Calculated properties

CaMn2Si2 [I4/mmm], double counting: fixed, kelvin: 600 / r2SCAN+DMFT at 600 K with a fixed double counting, paramagnetic / E<sub>g</sub> (DMFT, paramagnetic): 0.0 eV / largest dynamically screened local magnetic moment along a single axis in the paramagnetic phase (DMFT): 2.44 μ_B / largest DMFT instantaneous on-site magnetic moment (z component): 2.92 μ_B
C1 Fe1 O4 Tl1 [P-62m] / r2SCAN+U / volume per atom: 13 A^3/atom
Co4 Fe2 Si6 Y3 [C2/m] / r²SCAN / volume per atom: 15 A^3/atom
Cu3SiTe [P1] / r2SCAN+rVV10 / formation energy from the elements: 0.0 eV/atom
Ca2 F6 Ti1 [P-1] / r²SCAN / formation energy from the elements: -3.9 eV/atom
Br6 Cs2 Er1 In1 [I4/m] / r2SCAN+rVV10 / mass per unit volume: 4.56 g/cm3 / energy relative to competing phases: 16 meV/atom
Ca1 Cu3 Hf1 O12 Tc3 [P2<sub>1</sub>/m] / r2SCAN+U / bulk modulus B<sub>0</sub>: 223 GPa
Ba1 Pd3 Si5 [Cm] / r²SCAN / mass per unit volume: 5.90 g/cm3 / energy relative to competing phases: 161 meV/atom / cohesive energy E<sub>c</sub>: 4.57 eV/atom / N(E<sub>F</sub>): 0.43 per eV per atom